{"compound": "BaAu2In5", "space_group": "#12", "method": "r2SCAN", "plasma energy [eV]": 4.51, "rms electron group velocity at E_F [×10⁵ m/s]": 7.68, "ρλ [×10⁻¹⁶ Ω m²]": 19.4, "plasma frequency along the direction where it is lowest [eV]": 4.00, "plasma frequency along the direction where it is highest [eV]": 5.08, "resistivity–mean free path product along the best axis [×10⁻¹⁶ Ω m²]": 15.6}
{"compound": "Am2AtBr3", "space_group": "#186", "method": "r2SCAN+rVV10", "size of the spin moment per americium atom with spin-orbit interaction included [Bohr magnetons]": 6.45, "net μ_spin (SOC) [μB per formula unit]": 13.74}
{"compound": "FeWO3F2", "space_group": "#63", "method": "HSE06", "computed direct gap E_g^dir [eV]": 2.46, "computed SOC-corrected band gap [eV]": 2.43}
{"compound": "BaMg3In2", "space_group": "#12", "method": "r2SCAN", "plasma energy [eV]": 3.39, "rms electron group velocity at E_F [×10⁵ m/s]": 5.06, "ρλ [×10⁻¹⁶ Ω m²]": 23.6, "plasma frequency along the direction where it is lowest [eV]": 2.74, "plasma frequency along the direction where it is highest [eV]": 3.98, "resistivity–mean free path product along the best axis [×10⁻¹⁶ Ω m²]": 17.9}